Simulation summary

Calculations on GaSb3O6 (P2_1/c, no. 14) with r²SCAN+rVV10 yield a volume of 14.6 Å³/atom.
With r²SCAN+rVV10, we obtain for YSbSe4 (Pmn2_1, no. 31) a volume of 27.1 Å³/atom.
With r2SCAN, we obtain for TaW4C5 (Amm2, no. 38) a volume of 10.6 Å³/atom.
Calculations on SrSnO (P-1, no. 2) with r2SCAN yield a volume of 23.8 Å³/atom.
Calculations on In18As15S4 (R3, no. 146) with r²SCAN+rVV10 yield a volume of 28.3 Å³/atom.
With r2SCAN, we obtain for PdRu2O4 (Pm, no. 6) a volume of 11.2 Å³/atom.
Calculations on ScGaTe2Se (Pnma) with r²SCAN+rVV10 yield a volume of 29.8 Å³/atom.
Calculations on VSb2O6 (P-31m) with r²SCAN+U yield a volume of 11.9 Å³/atom.
Calculations on LaScCo2C2 (P2_1, no. 4) with PBEsol yield a volume of 13.1 Å³/atom.
Calculations on ScIrS3 (Pnma, no. 62) with r²SCAN+rVV10 yield a volume of 17.1 Å³/atom.
Calculations on AuNbSe4 (P-1, no. 2) with r²SCAN+rVV10 yield a volume of 22.4 Å³/atom.
Calculations on WPN3 (P-6m2, no. 187) with r²SCAN+rVV10 yield a volume of 9.0 Å³/atom.